MS0 gives Cd2Be3Se5 [I-4m2] an average electron effective mass of 0.19 m0.